DFT results

r2SCAN predicts that Pd1 Pt3 S4 (Fmmm) has a mean distance from Pd to its 4 nearest neighbours of 2.333 Å. r2SCAN gives PdAgO2 (P2/m) a mean distance from Pd to its 4 nearest neighbours of 2.013 Å.